crystal, symmetry, system, functional, remark, result
rhombohedral Au2InSnSb2, R3m, -0.75% [0001] uniaxial strain, PBE+D3(BJ), -, density of states within about 0.2 eV of the Fermi level 0.423 states/eV per atom
cubic Ba3NP, Pm-3m, at the lattice parameters of Sr3NP, GGA-PBEsol, doubtful, density of states within about 0.2 eV of the Fermi level 0.308 states/eV per atom
orthorhombic HfTi2ZrSi4, Pmmm, -, optB86b-vdW, -, density of states within about 0.2 eV of the Fermi level 0.534 states/eV per atom
rock-salt indium(III) phosphide, Fm-3m, -, GGA-PBEsol, -, density of states within about 0.2 eV of the Fermi level 0.529 states/eV per atom; mean Fermi velocity 7.455 10⁵ m/s
tetragonal Ag4VO4, I-4, (100)-plane biaxial strain: +1%, GGA-PBE, doubtful, density of states within about 0.2 eV of the Fermi level 0.193 states/eV per atom
ZrSnTe4, -, "sheet, +1.6% biaxial strain in its plane", DFT-LDA, doubtful, density of states within about 0.2 eV of the Fermi level 0.349 states/eV per atom
RuPt2Te6, C2/m, -, DFT-LDA, -, density of states within about 0.2 eV of the Fermi level 0.456 states/eV per atom
WC-type niobium mononitride, P-6m2, -, r²SCAN, -, density of states within about 0.2 eV of the Fermi level 0.085 states/eV per atom; energy relative to the rocksalt structure -230.3 meV/atom
TaZrCu, I4mm, -, r²SCAN, -, density of states within about 0.2 eV of the Fermi level 0.860 states/eV per atom
TaS2, -, sheet, PBEsol+SOC, -, density of states within about 0.2 eV of the Fermi level 0.697 states/eV per atom
monoclinic InAlNSb, Cm, at the lattice parameters of InGaNSb, GGA-PBEsol, -, density of states within about 0.2 eV of the Fermi level 0.392 states/eV per atom; mean Fermi velocity 5.735 10⁵ m/s
hexagonal Be3In, P-6m2, -, revPBE, -, density of states within about 0.2 eV of the Fermi level 0.292 states/eV per atom; mean Fermi velocity 7.952 10⁵ m/s